Computed values

Calculations on thermal ALD of CoSi2 on Si-terminated CoSi2(111) from Co(EtCp)2, then Si2Cl6, then H2 (doses: 10 Pa for 2 s then 100 Pa for 10 s then 100 Pa for 10 s, with 5 s purges) with a mean-field microkinetic model on rev-vdW-DF2 (worse than guessing on published processes) (remark: this model missed its lab check; growth from the precursor alone may be false; the model has no sink for the precursor's carbon, so any that stays limits growth; no growth of CoSi2, with solid SiC favoured; that may be false, as this functional puts deposition too far uphill) yield a net growth per cycle of cobalt at a deposition temperature of 200 °C of 0.00 atoms/nm² and a net growth per cycle of silicon at a deposition temperature of 200 °C of 0.00 atoms/nm².